With r2SCAN, we obtain for ScW2AlB4 (space group P63/mmc) a shear modulus of elasticity of 164 GPa and a tensile modulus of 398 GPa. With r2SCAN+U, we obtain for VSi2O6 (space group P-1) a shear modulus of elasticity of 75 GPa and a tensile modulus of 187 GPa. With PBEsol, we obtain for Mg5Pt6In (space group P4/mmm) a shear modulus of elasticity of 64 GPa and a tensile modulus of 167 GPa. With r2SCAN+rVV10, we obtain for RbSnGeSiP3 (space group Pnma) a shear modulus of elasticity of 16 GPa and a tensile modulus of 38 GPa. With r2SCAN, we obtain for NaRh2O4 (space group Pmmn) a shear modulus of elasticity of 35 GPa and a tensile modulus of 93 GPa. Calculations on GeSbS3 (space group R-3) with r2SCAN+rVV10 yield a shear modulus of elasticity of 8 GPa and a tensile modulus of 21 GPa. Experimentally, BaB2O4 (β, R3) has a shear modulus of 11 GPa and a Young's modulus of 30 GPa. With r2SCAN+rVV10, we obtain for BBO (space group Aea2) a shear modulus of elasticity of 30 GPa and a tensile modulus of 79 GPa. With r2SCAN, we obtain for T′-Pr2CuO4 (space group I4/mmm) a shear modulus of elasticity of 66 GPa and a tensile modulus of 173 GPa.